Computed values

At the r2SCAN level, B4Ni3Rh3Sc2 (space group Cmmm, no. 65) shows a density of states within about 0.4 eV of the Fermi level of 0.377 states/eV per atom and a highest zone-centre vibration of the computed cell of 758.0 cm⁻¹.

At the WC level, TiZr (space group P-6m2, no. 187) (1/1 SL) shows a density of states within about 0.4 eV of the Fermi level of 1.298 states/eV per atom.

At the PBEsol level, AlCa2Ga3La2Si4 (space group Cm, no. 8) shows a density of states within about 0.4 eV of the Fermi level of 0.427 states/eV per atom, a shear modulus (Hill average) of 50.38 GPa, a Young's modulus (Hill average) of 121.0 GPa, a highest zone-centre vibration of the computed cell of 460.5 cm⁻¹, an energy of mixing from CaLaAl2Si2 and CaLaGa2Si2 in the P-3m1 structure of 2.232 meV/atom and a Poisson's ratio (Hill average) of 0.201.

At the r2SCAN+rVV10 level, ScTi2Fe3 (space group P4/mmm) shows a density of states within about 0.4 eV of the Fermi level of 0.704 states/eV per atom.

At the optB86b-vdW level, CW (space group P21/m, no. 11) shows a density of states within about 0.4 eV of the Fermi level of 0.417 states/eV per atom.

At the rVV10 level, ZrTe2S (space group P21/m) (remark: doubtful: this method may have relaxed the cell to another structure than the given one) shows a density of states within about 0.4 eV of the Fermi level of 0.251 states/eV per atom.

At the TM level, PtTa (space group P4/mmm, no. 123) shows a density of states within about 0.4 eV of the Fermi level of 0.572 states/eV per atom.

According to r2SCAN, InGaP2 (space group C2/m) has a density of states within about 0.4 eV of the Fermi level of 0.470 states/eV per atom and a highest zone-centre vibration of the computed cell of 268.0 cm⁻¹.